DFT results

EAM (force field) predicts that Cu [Fm3̄m] (shear strain of +1.8% between the [001] and [110] directions) has an elastic strain energy of 1.047 meV per atom and a shearing stress of 1.549 GPa.

optB88-vdW predicts that ordered In₀.₈Ga₀.₂As₀.₆Sb₀.₄ [R3m] (biaxially strained by +1.5% in the (112̄0) plane, cell otherwise fixed) has an elastic strain energy of 4.428 meV per atom and a direction-averaged in-plane stress σip (positive for tension) of 1.422 GPa.

PET-OMat-S+D3(BJ) (machine-learned potential) gives Au₂N₂C₂SO [Pm] (biaxially strained by +3% in the (001) plane, cell otherwise fixed) an elastic strain energy of 2.816 meV per atom and a direction-averaged in-plane stress σip (positive for tension) of 0.766 GPa.

GGA-PBEsol predicts that WN₂ [Fd3̄m] (under biaxial strain of +2.4% in the (001) plane) has an elastic strain energy of 9.031 meV per atom and a direction-averaged in-plane stress σip (positive for tension) of 2.397 GPa.

r2SCAN meta-GGA predicts that Ca₄TeSeF₄ [Cmmm] (biaxially strained by +3% in the (001) plane, cell otherwise fixed) has an elastic strain energy of 13.72 meV per atom and a direction-averaged in-plane stress σip (positive for tension) of 3.682 GPa.

GFN1-xTB (tight binding) gives TiPd₇ [Fm3̄m] (under biaxial strain of -1.5% in the (001) plane) an elastic strain energy of 2.166 meV per atom and a direction-averaged in-plane stress σip (positive for tension) of -1.758 GPa.

r²SCAN+rVV10 gives Sn2PtS3Se3 [Cm] (+1% biaxial strain in the (001) plane) an elastic strain energy of 2.248 meV per atom and a direction-averaged in-plane stress σip (positive for tension) of 1.536 GPa.

EAM (force field) gives Ti₂CuPd₅ [I4/mmm] (biaxially strained by -3.6% in the (001) plane, cell otherwise fixed) an elastic strain energy of 40.40 meV per atom and a direction-averaged in-plane stress σip (positive for tension) of -13.36 GPa.

r2SCAN meta-GGA predicts that Ga₃P₂As [P3m1] (under biaxial strain of +1.5% in the (0001) plane) has an elastic strain energy of 5.305 meV per atom and a direction-averaged in-plane stress σip (positive for tension) of 2.768 GPa.

SG4 predicts that AlB3N4 [P-4m2] (+2.4% biaxial strain in the (001) plane) has an elastic strain energy of 15.67 meV per atom and a direction-averaged in-plane stress σip (positive for tension) of 15.02 GPa.

PBEsol+D3(BJ) gives ordered Sr₀.₂₅Ca₀.₇₅O [Pm3̄m] (under biaxial strain of +1% in the (001) plane) an elastic strain energy of 2.272 meV per atom and a direction-averaged in-plane stress σip (positive for tension) of 2.516 GPa.

r2SCAN meta-GGA predicts that In4GaP2Sb3 [R3m] (+1.6% biaxial strain in the (0001) plane) has an elastic strain energy of 5.161 meV per atom and a direction-averaged in-plane stress σip (positive for tension) of 1.679 GPa.

LAK predicts that SnGe2Si5 [P-42m] (+2% uniaxial strain along [001], other dimensions held) has an elastic strain energy of 3.932 meV per atom and a uniaxial normal stress (compression negative) of 2.730 GPa.

PET-MAD-S 1.6+D3(BJ) (machine-learned potential) predicts that PdPbF₆ [R3̄] (under biaxial strain of +2% in the (0001) plane) has an elastic strain energy of 1.399 meV per atom and a direction-averaged in-plane stress σip (positive for tension) of 0.679 GPa.

DFT-LDA gives CsCuSe [Cmcm] (+1.2% uniaxial strain along [100]) an elastic strain energy of 0.331 meV per atom and a uniaxial normal stress (compression negative) of 0.265 GPa.

GGA-PBEsol gives Cd3Zn2Se3STe [Cm] (-1% uniaxial strain along [010]) an elastic strain energy of 0.450 meV per atom and a uniaxial normal stress (compression negative) of -0.557 GPa.